TASK on r2SCAN+rVV10 geometries predicts that S-site-doped 2H-WS<sub>2</sub> (P63/mmc) with an atomic ratio Br/(S + Br) of 1.56% (5.7×10²⁰ cm⁻³) (ordered uncharged dopants in a bulk layered crystal, r2SCAN+rVV10-optimized lattice of the undoped material, spin-orbit effects ignored) (remark: not checked against measurements; its carriers are neither clearly free nor bound) has an energy of the conduction valley at 0.25 of the way from K to H relative to the band edge (undoped host) of 0.022 eV.

HSE06 gives hydrogen interstitial defect in amorphous In-Ga-Zn oxide of metal composition In:Ga:Zn = 4:1:1 (2-In environment, 5-site mean) (remark: a learned potential made the glass; probably too shallow; leaves out levels buried in the valence band) an ε<sub>occ</sub>(H) − E<sub>CBM</sub>, q = -1 of -1.68 eV.